r2SCAN gives Ca2BeZn3P4(001) surface (P21/m, No. 11) a γ_surf of 0.58 J/m2.
r2SCAN gives GaTaTe(001) surface (P4/nmm, No. 129) a γ_surf of 0.07 J/m2.
r2SCAN predicts that Rb2Sc6S9(0001) surface (P-31m, No. 162) has a γ_surf of 0.32 J/m2.
r2SCAN+U+rVV10 predicts that the (1-10) surface plane of copper selenate (CuSeO4) (P-1, No. 2) has a γ_surf of 0.35 J/m2.
r2SCAN predicts that the (10-13) surface of Co3Be2Al (P-3m1) (no spin) has a γ_surf of 2.98 J/m2.
r2SCAN gives V3Co2B4(141) surface (Immm, No. 71) a γ_surf of 2.99 J/m2.
r2SCAN+rVV10 gives the (110) surface of Ag5Bi4Se4S5 (I4/mmm) a γ_surf of 0.47 J/m2.
r2SCAN gives La2OsPtAl2(001) surface (Pmc21, No. 26) a γ_surf of 1.20 J/m2.
r2SCAN predicts that Ag3Cu4O8(20-1) surface (P-1, No. 2) has a γ_surf of 0.37 J/m2.
r2SCAN gives TbCuSeS(11-1) surface (P21/c, No. 14) a γ_surf of 0.56 J/m2.
r2SCAN gives Ti2GeSeS4(10-2) surface (P21/m, No. 11) a γ_surf of 0.10 J/m2.
r2SCAN+rVV10 predicts that ZrNiGe half-Heusler(110) surface (no spin) has a γ_surf of 2.51 J/m2.